DFT results

We ran r2SCAN meta-GGA on S segregated at the Σ7 (321)[$\bar{1}$11] symmetric tilt grain boundary in fcc Cu (one solute atom per 0.96 nm²) (remark: only its sign was checked against measurements) and found that its Rice-Wang change in work of separation per solute atom, solute left in its as-cleaved position (negative if embrittling) is -1.46 eV and its ΔW$_{sep}$ (solute at its as-cleaved surface site) is -0.24 J/m^2.
We ran RPBE//rev-vdW-DF2 on the reaction Ni(CH2CHCH2)Cp(g) + Si2H6(g) → NiSi2(s) + 4 C2H2(g) + 4 H2(g) (remark: this method missed its lab check, putting depositions too far uphill) and found that its reaction energy (electronic) is 6.44 eV, its reaction free energy at 200 °C with each gas at 1 bar is 1.95 eV, its reaction free energy at 300 °C with each gas at 1 bar is 1.14 eV and its reaction free energy at 400 °C with each gas at 1 bar is 0.32 eV.
When polar orthorhombic (Pca2_1) Hf$_{0.5}$Zr$_{0.5}$O$_2$, La on 6.25% of cation sites, Al on 6.25% of cation sites, compensating O vacancies on 3.12% of O sites (stress-free, one quasi-random Hf14Zr14La2Al2O62 cell, single domain, axis 1 the long one and 3 along the polarization as counted from fluorite) is calculated with r²SCAN+rVV10 (remark: not checked against measurements; the polar phase is strongly distorted), the second-order elastic constant C44 is 58 GPa, the second-order elastic constant C55 is 50 GPa and the second-order elastic constant C66 is 72 GPa.
We ran scalar-relativistic ωB97M-V on a two-atom system of uncharged Cu and Rh in free space (lowest electronic state found, relative to the separate atoms) (remark: not checked against measurements) and found that its interaction potential at an internuclear distance of 2.2 Å is -1.866 eV.
When a Ga atom (with a share of the trapped electrons; neighbours O at 1.85, 2.01 and 2.08 Å; nearest metal Zn at 2.57 Å; 1.59 Å from the defect) at an O vacancy holding one H (charge -1; as H on metal; the missing O was bonded to 1 In, 1 Ga and 1 Zn; nearest metals Zn at 1.5 Å, Ga at 1.6 Å, In at 2.4 Å, Ga at 3.1 Å and Zn at 3.3 Å) in a-In–Ga–Zn–O with cation ratio In:Ga:Zn = 1:3:2 is calculated with HSE06 on r²SCAN geometries (remark: such values missed their lab check; a learned potential made the glass; the structure isn't a minimum in HSE06; metals trap two of the electrons, and in HSE06 such forms are almost never as stable as charge +1), the gallium-71 quadrupolar coupling C_Q is -30.0 MHz and the electric field gradient asymmetry parameter is 0.59.
When silicon [Fd$\bar{3}$m, No. 227] (in tension along [100], other stresses relaxed) is calculated with RPBE, the true axial stress σ$_t$ under 15% tensile strain is 18.8 GPa, the true axial stress σ$_t$ under 17.5% tensile strain is 21.3 GPa, the true axial stress σ$_t$ under 20% tensile strain is 23.4 GPa, the true axial stress σ$_t$ under 22.5% tensile strain is 24.8 GPa, the true axial stress σ$_t$ under 25% tensile strain is 25.8 GPa and the true axial stress σ$_t$ under 27.5% tensile strain is 25.9 GPa.
We ran optB88-vdW//rev-vdW-DF2 on the decomposition of surface-bound MoOCl$_4$ to surface-bound MoCl$_4$ and O on Mo(110) already carrying 10.7 O adatoms per nm² (1.12 nm² cell) (remark: the same calculation in rev-vdW-DF2 missed its lab check on clean surfaces' barriers; the layer has a lower arrangement that the search missed; the barrier may be far too high, as the path may not begin at the reactant's lowest pose; the layer rearranges into a higher form than its reference, and a lower one may exist) and found that its energy of the activated complex relative to the reactant in the gas phase is -1.99 eV and its transition-state destabilization relative to the clean surface, both energies referenced to the gas (positive = less stable) is 3.87 eV.
We ran r²SCAN+rVV10 on a Ta atom (in C6H20N4Ta; bonded to 4 N, and to N of the surface) of the adsorbed product of the step N-Ta(NMe2)4* + NH3 → N-Ta(NH2)(NMe2)3* + HNMe2 (earlier: Ta(NMe2)5 binds at N-H and loses NMe2 as HNMe2) on Si$_3$N$_4$(0001) (β phase, NH$_2$: 6.0 nm⁻², NH: 6.0 nm⁻²) (coverage 0.67 per nm²) (remark: the product may have lower forms) and found that its d$_{min}$(Ta–N) is 2.02 Å, its distance from Ta to its farthest bonded N neighbor is 2.06 Å, its Ta(adsorbate)-N(surface) bond distance is 2.00 Å and its height along the surface normal, measured from the adsorbate-free slab's topmost heavy atom is 2.1 Å.
We ran r2SCAN meta-GGA on the point defect Ru$_\text{Ni}$ in Ni$_2$Al$_3$ [P$\bar{3}$m1, No. 164] and found that its ΔV$_{rel}$, 180-site supercell is 6.3 Å^3, its distance from the point-defect atom to the closest aluminum atom is 2.45 Å and its QTAIM charge of the Ru defect atom is -4.14 e.
When H interstitial in an amorphous Ga-Zn mixed oxide (Ga:Zn = 5:1 by moles of metal) (mean over samples, Fermi level at the conduction band minimum, against ½H2) is calculated with HSE06 (relaxed in HSE06) (remark: a learned potential made the glass; not checked against measurements), the minimum formation energy among the sites for charge +1 is -0.31 eV and the formation energy at the most stable site in charge state -1 (hydride only at charge -1) is 0.21 eV.
We ran r²SCAN with HSE06 band edges on the point defect Ar$_\text{i}$ in carbon [Fd$\bar{3}$m, No. 227] (remark: the carriers may be the host's own; a lower state may be missing) and found that its maximum stable charge state, q$_{max}$ is 2 e and its q$_{min}$ (lowest stable charge state) is 0.00 e.
We ran B3LYP-D4/C-PCM on the transition state in the aqueous oxidation of the Si-Si bond of SiH(SiH3)2-SiH3 (a cluster model of silicon) by HOCl (3 further explicit waters, etchant at 1 mol/L, one-step oxidation; at this point: 2 Si-O bonds form, Si-Si breaks and O-Cl breaks) and found that its Si–Si distance to the leaving group is 2.430 Å, its magnitude of the imaginary wavenumber is 340 cm⁻¹, its silicon–oxygen separation along the forming bond is 2.715 Å and its bond angle between the attacking and departing groups is 42 deg.
We ran ωB97X-D3(BJ) on gaseous Hf(N(CH3)2)2(OSiH3)Cp and found that its electric dipole moment is 1.84 D.
We ran HSE06-D3(BJ)//r²SCAN+rVV10 on the reaction O-H* + Hf(OtBu)4 → O-Hf(OtBu)3* + tBuOH (Hf(OtBu)4 = tetrakis(tert-butoxo)hafnium) at a full inhibitor layer of butanethiol (bound by BuSH + OH* → C4H9S* + H2O; 3.3 per nm²) on amorphous HfO$_2$ surface with an OH density of 6.7 nm⁻² (1.19 nm² cell) (remark: not checked against measurements; a surface atom is drawn up, over an unknown barrier; an unconfirmed saddle; crowded by its periodic images; one patch of a glass that a learned potential made) and found that its energy barrier with respect to the adsorbed state is 1.62 eV.
When a Ga atom (bonded to 4 O; 2.78 Å from the defect) at interstitial H (charge -1; as H on metal; nearest metals Zn at 1.6 Å, Zn at 1.7 Å, Ga at 2.8 Å, Zn at 3.3 Å and Ga at 3.3 Å) in a-In–Ga–Zn–O with cation ratio In:Ga:Zn = 2:1:2 is calculated with LAK on r²SCAN geometries (remark: such values missed their lab check; a learned potential made the glass; usually not the lowest form at this charge), the gallium-71 quadrupolar coupling C_Q is 11.4 MHz.
When a single F adatom on monolayer MoS$_2$ is calculated with r²SCAN+rVV10, the d(ad–S), shortest, most stable site is 1.82 Å, the height above the topmost atom of the clean surface at the most stable adsorption site is 1.67 Å, the Bader partial charge at the energetically preferred site is -0.53 e and the absolute value of the Hirshfeld-projected spin moment on the adatom, most stable site is 0.27 μ_B.